First-principles data

tetragonal Al₂NiCo₅ (space group I4/mmm) by PBEsol (remark: doubtful: the cell and its end members may not have kept one structure) -> energy of mixing from Ni3Al and Co3Al in the Pm-3m structure 3.069 meV/atom